cubic Cu (copper) (Fm-3m, #225), under [110] uniaxial compressive stress by r2SCAN → [001] lateral strain at a longitudinal compressive strain of 0.8% 0.6 %, [001] lateral strain at a longitudinal compressive strain of 2% 1.6 %, [001] lateral strain at a longitudinal compressive strain of 4% 3.0 %, [001] lateral strain at a longitudinal compressive strain of 6% 4.5 %
clean TiN(100) with adsorbed C2H2, undissociated, 0.86 molecules/nm² by RPBE (remark: the same calculation in r2SCAN+rVV10 missed its lab check) → adsorbate binding energy Eb (more negative = stronger binding) -0.14 eV
cubic W (wolfram) (Im-3m, #229), Y substituting for W at the unstable stacking fault for 1/2[11-1] slip on (112) by RPBE on r2SCAN geometries (remark: not checked against measurements) → E_seg at the site nearest the fault plane, negative for binding -0.893 eV
monoclinic hafnium(IV) oxide, La_Hf defect, charge +1, spin 1, about C1 symmetry, nucleus: Hf with 7 O at 2.02 to 2.29 Å, 3.92 Å from the atom with the most spin by HSE06 (remark: a lower, rearranged state exists; the isotropic part lacks core polarization) → principal component of A(¹⁷⁷Hf) with the smallest absolute value 0.82 MHz, ¹⁷⁷Hf principal hyperfine coupling constant (middle by magnitude) 0.91 MHz, ¹⁷⁷Hf A-tensor eigenvalue of largest magnitude 6.06 MHz
Si (elemental silicon), Zr_Si defect, neutral, Zr relaxed off-center by r2SCAN + T-matrix and Boltzmann transport (remark: this method missed its lab check) → lattice heat conductivity for 1 × 10¹⁷ defects per cubic centimetre at 300 K 164 W/(m K), lattice thermal conductivity κL (300 K, 1e18 defects/cm³) 157 W/(m K), kL (300 K, defect conc. 1e19 cm⁻³) 123 W/(m K), lattice thermal conductivity (LTC) with 1 × 10^20 defects/cm^3 at T = 300 K 62.0 W/(m K)
amorphous oxide with a metal composition of In:Ga:Zn = 2:1:2, metal with a share of the trapped electrons at an O vacancy holding one H (charge -1; with two electrons trapped on metals) by r2SCAN ΔSCF (remark: not checked against measurements; a learned potential made the glass; some sites may ionize in a larger cell; some sites aren't minima in HSE06; some sites include a lasting rearrangement of the glass; most sites are probably less stable than at charge +1) → 1σ spread of the In 3d core-level binding-energy shift over 10 sites where that atom is In 0.22 eV
rock salt AlN with Ga on 83.3% of the cation sites, stress-free, one quasi-random Ga40Al8N48 cell by HSE06 on r2SCAN+rVV10 geometries (remark: the same calculation in r2SCAN+rVV10 missed its lab check) → total energy relative to the wurtzite structure 866.6 meV per formula unit
decomposition of surface-bound Rh(cyclo-CCHCHCHCH)(CO)2 to adsorbed Rh(CO)2 and adsorbed cyclo-CCHCHCHCH on rhodium (111) by harmonic transition-state theory on RPBE//rev-vdW-DF2 (remark: a ligand is bound by another atom than usual; the saddle has no imaginary mode on a rigid slab) → log10 of the forward rate coefficient in s⁻¹ at 200 °C 5.3, log10 of the forward rate coefficient in s⁻¹ at 300 °C 6.5, log10 of the forward rate coefficient in s⁻¹ at 400 °C 7.5
a-BN (sp²), one Xe atom, at the migration bottleneck of one model cell, inside a ring containing 8 B and 8 N, centre 2.3 Å from the nearest atom of the guest-free glass, minimum guest–host distance 2.69 Å (Xe–B) by r2SCAN on r2SCAN+rVV10 geometries (remark: not checked against measurements; the glass is a bond-switching model) → activation energy for permeation, from the gas phase to the top of the easiest path through the glass 4.83 eV, Ea for diffusion (highest transition state on the easiest route through the glass vs. the most stable site) 3.54 eV
one magnesium adatom on free-standing graphene bearing a Stone-Wales defect, landing site, 72 atoms in the sheet supercell by r2SCAN+rVV10 → work function on the adatom side of the sheet 4.02 eV
an N dangling bond (backed by three Ga) near the interface of HfO2 on GaN(0001), 1.3 Å into the GaN from interface 2, the N face, (000-1), of GaN against HfO2 by TASK (remark: one site in one model; a metastable level in HSE06; the defect moves or rebonds away from this site; the same calculation in HSE06 failed its lab check on Si and SiC) → +1/0 trap level above the GaN valence band edge 0.85 eV
intermediate in the oxidative addition reaction RhCl(CO) + Si2H6 → Rh(SiH3)2Cl(CO) in the gas phase, S = 1, with both the original and the newly formed bonds by r2SCAN-D4//ωB97X-D3(BJ) (remark: not checked against measurements) → H_rel (298 K, separated reactants as zero) -103.6 kJ mol⁻¹
amorphous Al2O3 with 7.2 OH per 100 Å² of surface, 2,2,6,6-tetramethyl-3,5-heptanedione (enol) adsorbed, 2.22 nm² periodic slab model by transition-state theory on r2SCAN+rVV10 (remark: not checked against measurements; one patch of a glass that a learned potential made; the slab has a lower form) → Arrhenius parameter Ea of molecular desorption at 250 °C 1.34 eV, log10 of the prefactor of molecular desorption in s⁻¹ at 250 °C 18.8, base-10 logarithm of the rate constant for desorption of the intact molecule in s⁻¹ at 150 °C 2.8, base-10 logarithm of the rate constant for desorption of the intact molecule in s⁻¹ at 250 °C 5.9, base-10 logarithm of the rate constant for desorption of the intact molecule in s⁻¹ at 350 °C 7.9, base-10 logarithm of the rate constant for desorption of the intact molecule in s⁻¹ at 450 °C 9.4
amorphous In-Zn oxide (In:Zn = 1:3), O atom (bonded to 1 In and 4 Zn; to 1 In and 3 Zn without the defect; 3.57 Å from the defect) at an O vacancy holding two H (charge +2; as one H on metal and a hydroxyl; the missing O was bonded to 2 In and 2 Zn; nearest metals Zn at 1.8 Å, Zn at 2.3 Å, In at 2.5 Å, In at 2.6 Å and Zn at 2.8 Å) by r2SCAN (remark: such values missed their lab check; a learned potential made the glass) → ¹⁷O C_Q 1.41 MHz, η (EFG) 0.86
an extra C atom in amorphous W2N, in one cell, at the most stable site, with nearby atoms W 2.04, W 2.10, W 2.21, W 2.30, W 2.30, W 2.37 Å away by r2SCAN (remark: a learned potential made the glass) → lowest of the three local vibrational mode (LVM) frequencies of C in the frozen host 402 cm^-1, frequency of the second-lowest of the three carbon vibrational modes with the host held fixed 511 cm^-1, wavenumber of the highest of three localised carbon modes in a rigid host 719 cm^-1
amorphous SiO2 with 4.1 OH per nm², reaction O-SiH(NMe2)2* → O-SiH(NMeCH2)* + HNMe2 (hydrogen transfer between ligands; following O-H* + SiH(NMe2)3 → O-SiH(NMe2)2* + HNMe2; the grafted Si is bonded to one O of the surface), 1.45 nm² cell by RPBE//r2SCAN+rVV10 (remark: not checked against measurements; one patch of a glass that a learned potential made; other bonds change too) → activation energy of the reverse reaction starting from the adsorbed products 0.88 eV, energetic span of the reaction path, desorption included (largest rise from any state to a later one) 2.35 eV
TiSi2 (Fddd), Ru on Si's site, with a the shortest axis and c the longest by RPBE (remark: not checked against measurements) → formation energy above that of the most favorable Ru site, at the Ti-rich extreme where the formation energy of a native defect falls to zero 0.03 eV, formation energy above that of the most favorable Ru site, at the Si-rich extreme where the formation energy of a native defect falls to zero 5.07 eV, formation energy relative to the most stable Ru site, at the midpoint of the chemical potential range 2.55 eV
amorphous oxide with a metal composition of In:Ga:Zn = 3:1:1, O atom (bonded to 2 In, 1 Ga and 1 Zn; to 2 In and 1 Zn without the defect; 1.64 Å from the defect) at an O vacancy holding one H (charge -1; as H on metal; the missing O was bonded to 2 In and 1 Zn; nearest metals Ga at 1.1 Å, Zn at 1.8 Å, Zn at 2.0 Å, In at 3.3 Å and Zn at 3.4 Å) by r2SCAN (remark: such values missed their lab check; a learned potential made the glass; it may ionize in a larger cell; metals trap two of the electrons, and in HSE06 such forms are almost never as stable as charge +1) → ¹⁷O C_Q -2.66 MHz, η (EFG) 0.46
one Ta-for-Si substitution 6.1 Å deep in CoSi2(111) with Si termination by rev-vdW-DF2 → Δz of Ta from the topmost clean-surface atoms (positive outward) -6.06 Å, off-site displacement of Ta 0.03 Å, Ta–Co NN distance 2.37 Å, Ta–Si NN distance 2.72 Å, Bader effective charge of Ta 1.17 e, largest atomic displacement in the host lattice 0.18 Å
amorphous In2O3, O atom (bonded to 3 In; to 4 In without the defect; 3.66 Å from the defect) at an O vacancy holding two H (charge +2; as one H on metal and a hydroxyl; the missing O was bonded to 4 In; nearest metals In at 2.1 Å, In at 2.5 Å, In at 2.8 Å, In at 2.9 Å and In at 3.5 Å) by HSE06 on r2SCAN geometries (remark: such values missed their lab check; a learned potential made the glass) → ¹⁷O C_Q 2.48 MHz
3C-carborundum (F-43m, #216), Fe_C defect, Q = +2 e, N_unpaired = 2, Fe shifted off the lattice site (quasi-interstitial with adjacent vacancy), free-carrier scattering omitted, N_defect = 1 x 10^20 cm^-3 by PBEsol (partly with r2SCAN force constants) + T-matrix and Boltzmann transport (remark: the same calculation in r2SCAN missed its lab check on dopants that give free carriers; leaves out scattering by the defect's spin or reorientation; from a small supercell, whose images affect the defect strongly; rough, as it relaxed to another structure than r2SCAN's; that move may be an artifact of one k-point; rough, as its distortion may be an artifact of one k-point; sensitive to a small gap between the defect's levels) → average phonon-defect scattering rate at 2 THz due to the mass difference only 0.21 ns⁻¹, average phonon-defect scattering rate at 3 THz due to the mass difference only 1.3 ns⁻¹, average phonon-defect scattering rate at 4 THz due to the mass difference only 5.8 ns⁻¹, average phonon-defect scattering rate at 6 THz due to the mass difference only 82 ns⁻¹, average phonon-defect scattering rate at 8 THz due to the mass difference only 94 ns⁻¹, average phonon-defect scattering rate at 12 THz due to the mass difference only 48 ns⁻¹
one Li atom on free-standing graphene with a 555-777 divacancy by HSE06+rVV10 on r2SCAN+rVV10 geometries (remark: not checked against measurements) → out-of-plane migration barrier through the layer from the landing site 2.80 eV
beta-trisilicon tetranitride (P6_3/m, #176), N_Si defect, spin-polarized, total moment 0 μB at charge state +1 and 1 μB at charge state 0 by HSE06 (remark: such values missed their lab check) → Franck–Condon energy EFC in final charge state +1, from the ground-state geometry of initial charge state 0 1.04 eV, S (q = +1, from the q = 0 geometry) 16, effective phonon energy at charge +1, +1/0 configuration coordinate 60 meV, Franck–Condon energy EFC in final charge state 0, from the ground-state geometry of initial charge state +1 2.57 eV, S (q = 0, from the q = +1 geometry) 62, effective phonon energy at charge 0, +1/0 configuration coordinate 39 meV
monoclinic zirconium(IV) oxide, Al_Zr defect, charge 0, spin 1/2, about C1 symmetry, nucleus: O with 1 Al at 1.86 Å and 2 Zr at 2.04 to 2.16 Å, 2.68 Å from the atom with the most spin by HSE06 (remark: a lower, rearranged state exists) → smallest-magnitude principal value of the ¹⁷O hyperfine tensor -0.63 MHz, intermediate-magnitude principal value of the ¹⁷O hyperfine tensor -0.70 MHz, ¹⁷O HFC principal value Aii (greatest in magnitude) -16.7 MHz, A_iso^core(¹⁷O) 4.23 MHz